When Nb on Pd's site in free-standing monolayer PdSe2 (pentagonal) is calculated with r²SCAN+rVV10 (remark: not checked against measurements), the formation energy when neutral (from bcc Nb and fcc Pd) is 0.27 eV.
We ran HSE06 hybrid DFT on Co on Mo's site beside O on S's site in free-standing monolayer 2H-MoS2 (remark: a hybrid suits the metal reservoir poorly; not checked against measurements) and found that its formation energy when neutral (from hcp Co, O2 gas, bcc Mo and α-S) is 3.22 eV.
We ran rev-vdW-DF2 on O on N's site beside O on N's site in free-standing monolayer h-BN (remark: depends on the cell's size; a lower bound, as the guest's own compounds aren't counted; not checked against measurements) and found that its formation energy when neutral (B-rich, with O from O2 gas) is -4.45 eV and its formation energy when neutral (N-rich, with O from O2 gas) is 0.65 eV.
When zinc atom replacing selenium in a free-standing 2H-WSe₂ monolayer is calculated with r²SCAN+rVV10 (remark: not checked against measurements), the formation energy when neutral (from hcp Zn and solid Se) is 3.70 eV.